crystal, symmetry, functional, result
C1 Sr6, P-31m, r²SCAN, V/N 47.0 Å3/atom
YFe5P3, Pnma, r²SCAN, net spin moment 0.00 μB/atom